Dy2W3O12 (space group C2/c, no. 15) was studied in r²SCAN, where its W–O nearest-neighbor distance equals 1.75 Å and its Dy–O nearest-neighbor distance equals 2.30 Å. Y2FeAl3 (space group P63/mmc, no. 194) was studied in r²SCAN, where its Fe–Al nearest-neighbor distance equals 2.69 Å and its Y–Al nearest-neighbor distance equals 3.16 Å. NaGd2F7 (space group R-3m, no. 166) was studied in r²SCAN, where its Gd–F nearest-neighbor distance equals 2.16 Å and its Na–F nearest-neighbor distance equals 2.49 Å. CoNi14Pt (space group Amm2, no. 38) was studied in r²SCAN, where its nearest-neighbour spacing d(Ni–Ni) equals 2.44 Å, its Co–Ni nearest-neighbor distance equals 2.48 Å and its Co–Pt nearest-neighbor distance equals 2.49 Å. CaGaSi (space group P63/mmc, no. 194) was studied in r²SCAN, where its Ga–Si nearest-neighbor distance equals 2.37 Å, its Ca–Ga nearest-neighbor distance equals 3.10 Å and its Ca–Si nearest-neighbor distance equals 3.14 Å. Within r²SCAN, Zr2RuAl3 (space group R-3m, no. 166) is found to have a Ru–Al nearest-neighbor distance of 2.61 Å and a Zr–Al nearest-neighbor distance of 3.02 Å. Zn3Al (space group C2/m) was studied in r²SCAN, where its nearest-neighbour spacing d(Zn–Zn) equals 2.66 Å and its Zn–Al nearest-neighbor distance equals 2.67 Å. Within r²SCAN+rVV10, SrSeO3 (space group P21/c, no. 14) is found to have a Se–O nearest-neighbor distance of 1.70 Å and a Sr–O nearest-neighbor distance of 2.51 Å. Ca8GaAl2 (space group C2/m, no. 12) was studied in r²SCAN, where its Ca–Ga nearest-neighbor distance equals 3.13 Å and its Ca–Al nearest-neighbor distance equals 3.14 Å. Y2Pt3Sn5 (space group Ibam, no. 72) was studied in r²SCAN, where its Pt–Sn nearest-neighbor distance equals 2.56 Å and its Y–Sn nearest-neighbor distance equals 3.16 Å. La3Sn2 (space group P4/mbm, no. 127) was studied in r²SCAN, where its nearest-neighbour spacing d(Sn–Sn) equals 3.00 Å and its La–Sn nearest-neighbor distance equals 3.37 Å. CaV3Sb4 (space group Fmmm, no. 69) was studied in r²SCAN, where its V–Sb nearest-neighbor distance equals 2.73 Å and its Ca–Sb nearest-neighbor distance equals 3.16 Å. Within r²SCAN, Sc4C2SbSe (space group P-6m2) is found to have a Sc–C nearest-neighbor distance of 2.32 Å, a Sc–Se nearest-neighbor distance of 2.74 Å and a Sc–Sb nearest-neighbor distance of 3.08 Å. Within r²SCAN+rVV10, AsSe6IF6 (space group P2/c, no. 13) is found to have an As–F nearest-neighbor distance of 1.74 Å, a nearest-neighbour spacing d(Se–Se) of 2.30 Å and a Se–I nearest-neighbor distance of 2.74 Å. Within r²SCAN, PdAg2Au6 (space group C2/m, no. 12) is found to have a nearest-neighbour spacing d(Au–Au) of 2.77 Å, a Pd–Ag nearest-neighbor distance of 2.79 Å and a Pd–Au nearest-neighbor distance of 2.79 Å. VCoPt3 (space group C2/c, no. 15) was studied in r²SCAN, where its V–Pt nearest-neighbor distance equals 2.64 Å, its Co–Pt nearest-neighbor distance equals 2.65 Å and its nearest-neighbour spacing d(Pt–Pt) equals 2.67 Å. K2AgSnCl8 (space group P-1, no. 2) was studied in r²SCAN+rVV10, where its Ag–Cl nearest-neighbor distance equals 2.37 Å, its Sn–Cl nearest-neighbor distance equals 2.43 Å and its K–Cl nearest-neighbor distance equals 3.01 Å. Within r²SCAN+rVV10, Ag2CdSnSe4 (space group Pm, no. 6) is found to have a Sn–Se nearest-neighbor distance of 2.52 Å, an Ag–Se nearest-neighbor distance of 2.57 Å and a Cd–Se nearest-neighbor distance of 2.57 Å. ScCo3B2 (space group P6/mmm) was studied in r²SCAN, where its Co–B nearest-neighbor distance equals 2.03 Å and its Sc–B nearest-neighbor distance equals 2.84 Å. Mn3In2Sb3O14 (space group C2/m, no. 12) was studied in r²SCAN+U, where its Mn–O nearest-neighbor distance equals 1.93 Å, its Sb–O nearest-neighbor distance equals 1.93 Å and its In–O nearest-neighbor distance equals 2.16 Å. Co2Pt (space group C2/m, no. 12) was studied in r²SCAN, where its nearest-neighbour spacing d(Co–Co) equals 2.40 Å and its Co–Pt nearest-neighbor distance equals 2.61 Å. Within r²SCAN, CaScIO6 (space group P-31c, no. 163) is found to have an I–O nearest-neighbor distance of 1.88 Å, a Sc–O nearest-neighbor distance of 2.11 Å and a Ca–O nearest-neighbor distance of 2.40 Å. Within r²SCAN+U+rVV10, TlCu(CO3)(OH) (space group P63/m, no. 176) is found to have a H–O nearest-neighbor distance of 0.96 Å, a C–O nearest-neighbor distance of 1.27 Å, a Cu–O nearest-neighbor distance of 1.92 Å and a Tl–O nearest-neighbor distance of 2.56 Å. Within r²SCAN+U, CaCrF5 (space group C2/c, no. 15) is found to have a Cr–F nearest-neighbor distance of 1.88 Å and a Ca–F nearest-neighbor distance of 2.20 Å.